{"compound": "Ca1 Ni3 Si2", "space_group": "P6/mmm, No. 191", "method": "r²SCAN", "formation energy [eV/atom]": -0.59}
{"compound": "Al1 Au6 In1", "space_group": "P4/mmm, No. 123", "method": "HSE", "formation energy [eV/atom]": -0.16}
{"compound": "Bi1 Ti1", "space_group": "P2_13, No. 198", "method": "mBEEF", "formation energy [eV/atom]": -0.20}
{"compound": "Hf3 In5", "space_group": "Pmmm, No. 47", "method": "SevenNet-l3i5 (machine-learned potential)", "formation energy [eV/atom]": -0.12}
{"compound": "Co6 Ge6 U1", "space_group": "P6/mmm, No. 191", "method": "GGA-PBEsol", "formation energy [eV/atom]": -0.28}
{"compound": "CsNaGeF6", "space_group": "P312", "method": "HSE", "formation energy [eV/atom]": -2.86}
{"compound": "Bi1 Cd1 Ga1 Se1", "space_group": "R3m, No. 160", "method": "PET-OMat-S (machine-learned potential)", "formation energy [eV/atom]": -0.28}
{"compound": "In1 P1 S2", "space_group": "R-3m, No. 166", "method": "HSE", "remark": "doubtful: it includes the strain energy of another functional's geometry", "formation energy [eV/atom]": 0.12}
{"compound": "Cd3 S2 Sn2 Te3", "space_group": "R3m, No. 160", "method": "PET-OMat-S (machine-learned potential)", "formation energy [eV/atom]": -0.33}
{"compound": "Al4 Ir2 Rh1", "space_group": "R-3m, No. 166", "method": "RPA@r²SCAN", "formation energy [eV/atom]": -0.90}
{"compound": "Pb3SeO6", "space_group": "R-3", "method": "AM05", "remark": "doubtful: it includes the strain energy of another functional's geometry", "formation energy [eV/atom]": -0.89}
{"compound": "Cd5 Pb2 Se1 Te6", "space_group": "R3m, No. 160", "method": "BEEF-vdW", "remark": "doubtful: it includes the strain energy of another functional's geometry", "formation energy [eV/atom]": -0.31}